Calculated properties

Within DFT (r2SCAN), GeP4SiZn2 [I-4] (at 600 kelvin) is found to have a frequency below which heat is carried (50%) of 50 cm-1 and a frequency below which heat is carried (90%) of 92 cm-1.
Ba2Ni3O8 [C2/m] (at 600 K) was studied in r²SCAN+U, where its frequency below which heat is carried (50%) equals 67 cm-1 and its frequency below which heat is carried (90%) equals 269 cm-1.
MnRuO4 (manganese ruthenium oxide) [I4_1md] (at 300 kelvin) was studied in r²SCAN+U, where its frequency below which heat is carried (50%) equals 103 cm-1 and its frequency below which heat is carried (90%) equals 229 cm-1.
Ca6SnO8 (calcium tin oxide) [Fm-3m] (at 300 kelvin) was studied in DFT (r2SCAN), where its frequency below which heat is carried (50%) equals 73 cm-1 and its frequency below which heat is carried (90%) equals 225 cm-1.
monoclinic Lu2O3 [C2/m] (at 300 K) was studied in DFT (r2SCAN), where its frequency below which heat is carried (50%) equals 52 cm-1 and its frequency below which heat is carried (90%) equals 166 cm-1.
Within DFT (r2SCAN), SrPtRuO6 (strontium platinum ruthenium oxide) [P312] (at 600 kelvin) is found to have a frequency below which heat is carried (50%) of 62 cm-1 and a frequency below which heat is carried (90%) of 159 cm-1.
Within r²SCAN+U, CoO6TeZn2 [C2/c] (at 300 kelvin) is found to have a frequency below which heat is carried (50%) of 53 cm-1 and a frequency below which heat is carried (90%) of 112 cm-1.
ZrVO4 (zirconium vanadium oxide) [P2/c] (at 600 kelvin) was studied in r²SCAN+U, where its frequency below which heat is carried (50%) equals 103 cm-1 and its frequency below which heat is carried (90%) equals 369 cm-1.